First-principles data

gaseous Al(N(CH3)2)2(CH3O) (10 Pa in N2 diluent (100 Pa)) was studied in unimolecular rate theory on PBE0-D3(BJ) (remark: the same calculation in ωB97M-V missed its lab check on main-group rates), where its log10 of the total unimolecular decomposition rate constant in s⁻¹ at 100 °C, one-step channels equals -11.1, its log10 of the total unimolecular decomposition rate constant in s⁻¹ at 200 °C, one-step channels equals -6.0, its log10 of the total unimolecular decomposition rate constant in s⁻¹ at 300 °C, one-step channels equals -2.7, its log10 of the total unimolecular decomposition rate constant in s⁻¹ at 400 °C, one-step channels equals -0.4 and its temperature at which the overall one-step unimolecular dissociation rate reaches 0.01 s⁻¹ equals 325 °C.

Within unimolecular rate theory on ωB97M(2)//PBE0-D3(BJ), gaseous SiH4 (10 Pa in N2 diluent (100 Pa)) (remark: the same calculation in ωB97M-V missed its lab check on main-group rates) is found to have a log10 of the total unimolecular decomposition rate constant in s⁻¹ at 100 °C, one-step channels of -22.1, a log10 of the total unimolecular decomposition rate constant in s⁻¹ at 200 °C, one-step channels of -14.9, a log10 of the total unimolecular decomposition rate constant in s⁻¹ at 300 °C, one-step channels of -10.2, a log10 of the total unimolecular decomposition rate constant in s⁻¹ at 400 °C, one-step channels of -7.0 and a temperature at which the overall one-step unimolecular dissociation rate reaches 0.01 s⁻¹ of 655 °C.